Computed values

PET-OMAD-S (machine-learned potential) predicts that LaY₂In₆(101̄0) surface in P6/mmm (7.4 Å thick film) has an E_surf of 0.7 J/m². LDA predicts that Sb substituting for Si in YAu2Si2 in I4/mmm (1 in 10) (remark: doubtful: it includes the strain energy of another functional's geometry) has a substitution energy E_sub of 1.1 eV. HSE06 gives Pd₃Zn₂O₈ in C2/m a theoretical band gap of 2.6 eV. HSE06+D3(BJ) gives a Mg substitutional on Ga (site 1 of 2) in 2H epsilon-gallium selenide (1 in every 16 substituted) (remark: doubtful) a total magnetization of the cell of 0.500 Bohr magnetons and a largest local magnetic moment (spin contribution) of 0.100 Bohr magnetons. HSE06 predicts that ThPbI5Br in Cc has a unit-cell parameter a of 7.714 Å, a unit cell dimension b of 13.44 Å and a lattice parameter c of 14.14 Å. HSE06 gives BaLaSi₂(100) surface in Cmcm (9.1 Å thick film) a work function φ of 2.9 eV. EV93 predicts that Pt substituting for Au in K5AuO2Te in P4/mmm (1 in 4) has a total magnetization of the cell of 1.005 Bohr magnetons and a largest local magnetic moment (spin contribution) of 0.517 Bohr magnetons. r²SCAN predicts that the (110) surface of CaYCu2Ga4 in Amm2 (7.1 Å film) has a mean nearest-neighbour distance of 2.555 Å, a z_max − z_min of the slab's atomic positions of 6.713 Å and a minimum interatomic distance of 2.434 Å. LDA predicts that MgY₂Se₃(100) surface in I4/mmm (7.9 Å thick film) has a work function φ of 3.5 eV. PBEsol predicts that a neutral vacant C site (site 4 of 4) in Zr₆NbC₇ in R3̄m (42-atom supercell, referenced to the pure elements) has a defect formation enthalpy ΔHf of 0.9 eV. HSE06 predicts that LaPtGe2 in Cmcm has an average DOS within approximately ±0.2 eV of the Fermi level of 0.293 states/eV per atom. HSE06 gives K2PtCl6-type potassium hexachlorotitanate(111) surface (16.9 Å thick film) a mean nearest-neighbour distance of 2.574 Å, a z_max − z_min of the slab's atomic positions of 14.22 Å and a minimum interatomic distance of 2.314 Å.